Simulation summary

We ran r2SCAN on Ir2CuZn8 [Immm, #71] and found that its volume is 14 Å³ per atom.
When Sr2GaSnS5 [Cmc21] is calculated with r2SCAN, the volume is 24 Å³ per atom.
When HfFe5 [F-43m, #216] is calculated with r2SCAN, the volume is 13 Å³ per atom.
We ran r2SCAN on Sr2Ag2Zn15 [R-3m] and found that its volume is 17 Å³ per atom.
When RbGa3Br8 [C2/m, #12] is calculated with r2SCAN+rVV10, the volume is 35 Å³ per atom.
When TiV2Mn3 [P4/mmm, #123] is calculated with r2SCAN, the volume is 13 Å³ per atom.
We ran r2SCAN+U on K3NiPd3O8 [C2/m] and found that its volume is 13 Å³ per atom.
When AgRuTaO6 [P312, #149] is calculated with r2SCAN, the volume is 12 Å³ per atom.
When Fr2KRhF6 [Fm-3m, #225] is calculated with r2SCAN, the volume is 19 Å³ per atom.
When Ag3Rh2NpS6 [C2/m, #12] is calculated with r2SCAN, the volume is 18 Å³ per atom.
We ran r2SCAN on Ta2VPd9 [P4/mmm, #123] and found that its volume is 15 Å³ per atom.
We ran r2SCAN on Ca2YZn9 [R-3m] and found that its volume is 18 Å³ per atom.